{"formula": "antiparallel bilayer of CdI2-type ZnBr2 on ZrS2 sliding from AbC AcB to AbC BaC stacking", "case": "stacking notation starts at the bottom, capitals mark anions, common in-plane lattice imposed on the layers", "xc": "rev-vdW-DF2", "remark": "not checked against measurements", "in-plane lattice parameter a [Å]": 3.691, "change in the electrostatic potential step (top vacuum minus bottom vacuum) [mV]": -48.7, "switchable vertical polarization in 2D (half the absolute difference in areal dipole density between the two states) [pC/m]": 0.216}